Calculated properties

Within r²SCAN+U shifted to the HSE06 gap, PbCo(SeO₃)₂ in Pna2₁, No. 33 is found to have a long-wavelength index of refraction of 2.06, a high-frequency dielectric constant ε∞ of 4.23, a n(589 nm) of 2.11, a Δn (long-wavelength limit) of 0.107, a 589 nm birefringence of 0.116 and an Abbe coefficient of 27.
Within r²SCAN shifted to the HSE06 gap, Y₂O₂(SO₄) in I4̄2m, No. 121 is found to have a long-wavelength index of refraction of 1.79, a high-frequency dielectric constant ε∞ of 3.21, a n(589 nm) of 1.81, a Δn (long-wavelength limit) of 0.047, a 589 nm birefringence of 0.050 and an Abbe coefficient of 59.